Simulation summary

sapphire (Al2O3), Cl_O-Ga_Al associate, charge 0, spin 1/2, about C1 symmetry, nucleus: O with 3 Al at 1.81 to 1.90 Å and 1 Ga at 2.03 Å, 2.03 Å from the atom with the most spin by PBEsol on HSE06 geometries (remark: this charge is never the stable one) → ¹⁷O Fermi contact term -137 MHz, ¹⁷O anisotropic HFCC A_aniso (A∥ = A_iso + 2A_aniso) -17.2 MHz, atomic spin population (Voronoi partitioning) 0.115 electrons
HfO2 (space group Pca2_1, no. 29), Si_Hf-Va_O associate, charge -3, spin 1/2, on the O site with 3 Hf at a mean 2.10 Å, about C1 symmetry, nucleus: O with 4 Hf at 2.14 to 2.23 Å, 3.47 Å from the atom with the most spin by PBEsol on HSE06 geometries (remark: the electron may be partly the host's own) → ¹⁷O Fermi contact term -11.3 MHz, ¹⁷O anisotropic HFCC A_aniso (A∥ = A_iso + 2A_aniso) -5.06 MHz, nuclear quadrupole coupling constant of ¹⁷O 1.21 MHz, atomic spin population (Voronoi partitioning) 0.060 electrons
ZrHfO4 (space group Pc, no. 7), Ga_Hf-Y_Hf associate, polar orthorhombic phase, Hf and Zr in alternate (001) planes, charge -1, spin 1/2, about C1 symmetry, nucleus: O with 2 Hf at 2.05 to 2.14 Å and 1 Zr at 2.16 Å, 4.98 Å from the atom with the most spin by PBEsol on HSE06 geometries (remark: a lower, rearranged state exists) → ¹⁷O Fermi contact term -3.43 MHz, ¹⁷O anisotropic HFCC A_aniso (A∥ = A_iso + 2A_aniso) -7.28 MHz, nuclear quadrupole coupling constant of ¹⁷O 0.74 MHz, atomic spin population (Voronoi partitioning) 0.046 electrons
MgO (space group Fm-3m), Sc on Mg's site next to interstitial H, charge +1, spin 1/2, about C3v symmetry, nucleus: O with 1 H at 1.74 Å and 6 Mg at 2.09 to 2.19 Å, 1.74 Å from the atom with the most spin by PBEsol on HSE06 geometries (remark: this charge is never the stable one) → ¹⁷O Fermi contact term -91.6 MHz, ¹⁷O anisotropic HFCC A_aniso (A∥ = A_iso + 2A_aniso) -24.4 MHz, nuclear quadrupole coupling constant of ¹⁷O -1.76 MHz, atomic spin population (Voronoi partitioning) 0.154 electrons
monoclinic ZrO2, F_O-Nb_Zr associate, charge +1, spin 1/2, on the O site with 3 Zr at a mean 2.09 Å, about C1 symmetry, nucleus: O with 1 Nb at 2.14 Å and 3 Zr at 2.16 to 2.28 Å, 2.14 Å from the atom with the most spin by DD-PBE0 on HSE06 geometries → ¹⁷O Fermi contact term -0.01 MHz, ¹⁷O anisotropic HFCC A_aniso (A∥ = A_iso + 2A_aniso) -4.39 MHz, nuclear quadrupole coupling constant of ¹⁷O -0.97 MHz, atomic spin population (Voronoi partitioning) 0.032 electrons
β-Ga2O3, Li_Ga-Ti_Ga associate, charge +1, spin 1, on the Ga site with 4 O at a mean 1.84 Å and the Ga site with 6 O at a mean 2.00 Å, about C1 symmetry, nucleus: O with 2 Ga at 1.89 to 2.01 Å and 1 Li at 1.93 Å, with the most spin by HSE06 → ¹⁷O Fermi contact term -30.3 MHz, ¹⁷O anisotropic HFCC A_aniso (A∥ = A_iso + 2A_aniso) -62.7 MHz, nuclear quadrupole coupling constant of ¹⁷O -12.3 MHz, η 0.52, atomic spin population (Voronoi partitioning) 0.821 electrons, site-projected net spin of s character (PAW sphere) 0.013 electrons